Compound	Space group	Case	Method	Remark	Net spin on the atom (in its Voronoi cell) [electrons]
hafnium dioxide	Pca2₁, no. 29	Ta incorporated on the Hf sublattice, charge 0, spin 1/2, about C1 symmetry, nucleus: Ta with 7 O at 2.02 to 2.25 Å, part of the defect and with the most spin	PBEsol on HSE06 geometries	the electron may be partly the host's own	0.598
4H-carborundum	-	Tc incorporated on the Si sublattice, 4H polytype, charge +1, spin 1, on the quasi-cubic site of Si, about C3v symmetry, nucleus: Si with 4 C at 1.88 to 1.90 Å, 3.15 Å from the atom with the most spin, mean of 9 alike	PBEsol on HSE06 geometries	-	0.022